Formula & Symmetry & Method & Result \\
\hline
RbLiCeCl$_{6}$ & P-31c & r2SCAN+rVV10 & nearest neighbours (Li–Cl) 2.57 Å; nearest neighbours (Ce–Cl) 2.63 Å; nearest neighbours (Rb–Cl) 3.23 Å \\
LiNbSeS & P-3m1 & r²SCAN & nearest neighbours (Nb–S) 2.52 Å; nearest neighbours (Li–S) 2.58 Å; nearest neighbours (Nb–Se) 2.61 Å; nearest neighbours (Li–Se) 2.65 Å \\
SrZr$_{2}$F$_{10}$ & C2/c & HSE06 & theoretical band gap 8.2 eV \\
HgTl & Pm-3m & r²SCAN & permittivity at 633 nm (ε1) -9.7; permittivity at 633 nm (ε2) 4.4 \\
FeAl$_{2}$Se$_{4}$ & I-4 & HSE06 & theoretical band gap 2.9 eV \\
C$_{10}$H$_{7}$BrN$_{2}$O$_{2}$ & P-1 & r2SCAN+rVV10 & bulk over shear modulus 2.67; longitudinal sound speed 3.10 km/s; transverse sound speed 1.55 km/s; mean sound speed 1.74 km/s; Debye temperature 236 K; minimum lattice thermal conductivity 0.72 W/(m K) \\
BaLaPt$_{2}$As$_{2}$ & P-3m1 & r²SCAN & theoretical band gap 0.0 eV \\
Sc$_{2}$CoSi & Amm2 & r²SCAN & nearest neighbours (Co–Si) 2.42 Å; nearest neighbours (Sc–Co) 2.74 Å; nearest neighbours (Sc–Si) 2.75 Å \\
HfVCAs & P-3m1 & r²SCAN & interband ε2 (3 eV) 11; interband ε2 (5 eV) 8.9 \\
CsMgFe$_{2}$Cl$_{8}$ & P-1 & r2SCAN+U+rVV10 & electron density of states mass 17 m_e; effective density of conduction states at 300 K 1.7e+21 per cm³; distance to the next conduction band of its spin 0.02 eV; hole density of states mass 14 m_e; effective density of valence states at 300 K 1.4e+21 per cm³; distance to the next valence band of its spin 0.04 eV \\
Zr$_{4}$PtAu$_{3}$ & Cm & r²SCAN & mean Bader basin volume (Zr) 14.3 Å³; mean Bader basin volume (Pt) 26.1 Å³; mean Bader basin volume (Au) 25.8 Å³ \\
PrNbO4 & C2/c & r²SCAN & bulk modulus 110 GPa \\
Hf$_{3}$CoGa$_{3}$Ge$_{2}$ & P-62m & r²SCAN & magnetisation 0.11 T; spin polarisation at Fermi level -3 % \\
Ca5Bi2As2 & Cmce & r2SCAN+rVV10 & volume 29 Å³ per atom \\
Ba$_{4}$PtN & C2/m & r2SCAN+rVV10 & bulk modulus 18 GPa \\
Hf$_{8}$C$_{5}$N$_{3}$ & R-3m & r²SCAN & mean interband ε2 from 800 to 2500 nm 3.5 \\